DFT results

With DFT (PBE), we obtain for Al2CS (R3m) a calculated band gap of 0.9 eV.

Calculations on GeSiO4(010) surface (P2_12_12) (4.7 Å film) with HSE06@PBE yield a calculated band gap of 5.6 eV.

With TPSS, we obtain for beta-SiC a calculated band gap of 1.3 eV. As measured, it has a band gap of 2.39 eV (cubic, 300 K).

Calculations on MgZnSSe(11-20) surface (R3m) (8.0 Å film) with DFT (r2SCAN) yield a calculated band gap of 3.0 eV.

Calculations on zinc-blende MgSe(110) surface (F-43m) (10.5 Å film) with DFT (PBEsol) yield a calculated band gap of 2.7 eV. In experiments on bulk MgSe (zinc blende, F-43m), the band gap is 4.05 eV (300 K).

Calculations on MgZnO2 (P4/mmm) with DFT (PBE) yield a calculated band gap of 1.7 eV. In the lab, Mg0.5Zn0.5O (alloy) shows a band gap of 4.5 eV (film).

With DFT (PBEsol), we obtain for Na6AgAuO2 (Fm-3m) a calculated band gap of 0.7 eV.

Calculations on a (11-20) film of Al4PAs2Sb (about 8 Å thick (on the ordered crystal's own axes)) with r2SCAN+D4 yield a calculated band gap of 1.2 eV.

With hybrid DFT (HSE06), we obtain for BaCdPF(100) surface (P4/nmm) (6.6 Å film) a calculated band gap of 1.5 eV.

Calculations on ScAlN2 (P3m1) with DFT (PBEsol) yield a calculated band gap of 3.2 eV.

With HSEsol, we obtain for SnSi2Ge3 (C2) a calculated band gap of 0.6 eV.

With HSE06@PBE, we obtain for CdZn4O5 (Cm) a calculated band gap of 1.9 eV.